{"formula": "polar o-phase of Hf0.5Zr0.5O2 (Pca2₁)", "case": "(101) film, -1% biaxial strain, Hf16Zr16O64 SQS cell, homogeneous polarization switching via the tetragonal phase", "xc": "HSE06 on r2SCAN+rVV10 geometries", "remark": "not checked against measurements", "energy barrier for polarization reversal [meV per formula unit]": 62.0}
{"formula": "freely suspended single-layer graphene", "case": "one impact of a neutral 25 eV H atom, incidence along the surface normal, lateral distance 1.10 Å to one C at the top and 1.11 Å to another C at the top, slab temperature 0 K, at peak projectile force", "xc": "r2SCAN+rVV10 on r2SCAN geometries", "remark": "not checked against measurements; one trajectory, not a mean", "relative potential energy (reference: substrate at rest, projectile far from the surface) [eV]": 2.98}
{"formula": "diamond cubic silicon", "case": "iridium at a substitutional site, N↑ − N↓ equivalent to 1 μB at q = 0 and 0 μB at q = -1", "xc": "HISS", "remark": "such values missed their lab check", "vertical PL energy, conduction band electron captured by the defect at q = 0 [eV]": 0.12, "vertical photoionization energy for electron emission from charge state -1 [eV]": 0.47, "vertical luminescence energy for valence-band hole capture, initial defect charge -1 [eV]": 0.95, "vertical absorption energy for exciting a valence band electron to the defect at charge 0 [eV]": 1.30}
{"formula": "single W atom adsorbed on the Pt(111) surface at 1/4 ML S coverage", "xc": "RPBE", "remark": "not checked against measurements; it has partly or wholly broken a bond of the surface; the added element's arrangement is assumed", "lowest hopping diffusion barrier [eV]": 0.707}
{"formula": "product complex of the gas-phase protolysis ScCp2Cl + HI → ScCp2I + HCl", "case": "singlet spin state", "xc": "ωB97X-D3(BJ)", "H-Cl bond distance (bond that forms during the reaction) [Å]": 1.34, "H-Cl MBO (bond formed on reaction)": 0.79}
{"formula": "amorphous In-Ga-Zn oxide (In:Ga:Zn = 2:1:3)", "case": "O atom (bonded to 1 In and 3 Zn; 3.44 Å from the defect) at an O vacancy with one H 2.6 Å away (charge -1; as H on metal; the missing O was bonded to 3 In and 1 Zn; the metals nearest to the vacant site are In at 1.8 Å, Zn at 2.3 Å, In at 2.3 Å, In at 2.6 Å and Zn at 2.8 Å)", "xc": "HSE06 on r2SCAN geometries", "remark": "such values missed their lab check; a learned potential made the glass; it may ionize in a larger cell; metals trap two of the electrons, and in HSE06 such forms are almost never as stable as charge +1", "oxygen-17 quadrupolar coupling C_Q [MHz]": 2.65}
{"formula": "Al3 Ru2", "sg": "I4/mmm", "case": "unsupported 1.26-nm-thick nanosheet with (101) faces, made, [010] transport at 300 K, 21-atomic-layer slab with two Al-terminated surfaces, each cleaved 0.58 Å above the underlying Al layer", "xc": "PBEsol on rescaled r2SCAN geometries", "remark": "not checked against measurements", "G_ball/W [G₀/nm]": 8.55, "specific ballistic conductance Gb/A [×10¹⁵ S/m²]": 0.525, "ballistic conductance per unit area relative to bulk": 1.07, "conductivity normalised by its bulk value at the same constant τ": 0.779}
{"formula": "LiF (100)", "case": "ligand transfer F* + SiI4 → I* + SiFI3, which hands I to a top Li atom (originally bonded to 5 F), periodic surface cell, 1.18 nm² in area", "xc": "rev-vdW-DF2//r2SCAN+rVV10", "remark": "not checked against measurements; the product has a lower form", "reaction energy at infinite separation of both reactants and products [eV]": 1.17, "reaction energy of the product desorption step [eV]": 0.73}
{"formula": "Li at the Σ5 symmetric tilt grain boundary on the (310) plane with [001] tilt axis in fcc Cu", "case": "Γ = 1/0.81 atoms/nm²", "xc": "RPBE", "remark": "only its sign in r2SCAN was checked against measurements", "change in ideal work of separation per segregant atom, Rice-Wang thermodynamic model, segregant at its most favourable site on either fracture surface (negative if embrittling) [eV]": -0.31}
{"formula": "adsorbate-free Si0.5Ge0.5(100)-p(2×2) (buckled dimers)", "case": "etch step PF3(g) → F (on 1 Si) + PF2 (on 1 Ge) (PF3 breaking its P-F bond), simulation box with 1.22 nm² in-plane area", "xc": "HSE06-D3(BJ)//r2SCAN+rVV10", "remark": "its k-points omit Γ, so the gap may be too wide; one random arrangement of the alloy", "computed HOMO–LUMO gap of the thin slab before the step, including surface states [eV]": 0.92, "HOMO level of the slab before the etch step (E_vac = 0) [eV]": -5.42, "energy of the lowest unoccupied state of the initial slab, referenced to vacuum [eV]": -4.51, "computed electronic gap of the thin slab model at the TS geometry, counting surface states [eV]": 0.96, "computed band gap of the thin slab with adsorbed products, including surface states [eV]": 0.81}
{"formula": "initially bare ZrN(100), after adsorbing 7.2 O per nm²", "case": "0.84 nm² cell", "xc": "r2SCAN+rVV10", "remark": "a rebuilt layer, which a real surface needn't reach; the slab may be too thin", "mean Bader charge before modification of surface Zr bonded to 1 O of the added atoms [e]": 1.99, "mean atoms-in-molecules (AIM) Bader charge after the modification for surface Zr having 1 added O in its coordination shell [e]": 2.39, "average initial length of the Zr–N back bonds left unbroken by the modification, for surface Zr atoms that bond to 1 added O [Å]": 2.268, "dbb(Zr–N), mean over intact back bonds, after modification, surface Zr bonded to 1 added O [Å]": 2.259}
{"formula": "InGaZnO4 (amorphous, quench rate = 3 K/ps)", "case": "O atom (neighbours Ga at 1.81 Å (which has 4 O), In at 2.13 Å (6 O), In at 2.20 Å (5 O), In at 2.63 Å (5 O); 2.5 Å from the defect) at an O vacancy (charge 0; the missing O was bonded to 2 In and 1 Ga; nearest metals Ga at 1.5 Å, In at 1.8 Å, In at 2.4 Å, Zn at 3.2 Å and Zn at 3.2 Å), 1 eV broadening, energies calibrated against the measured ZnO peak", "xc": "r2SCAN with half a core hole", "remark": "not checked against measurements; a learned potential made the glass", "oxygen K-edge photoabsorption cross section at peak 1 of 4 [Mb]": 0.92, "peak absorption cross section at the oxygen K edge (2nd peak out of 4) [Mb]": 0.89, "oxygen K-edge X-ray absorption cross section at peak 3 of 4 [Mb]": 0.75, "absolute height of the 4th of 4 oxygen K-edge XAS peaks [Mb]": 0.80}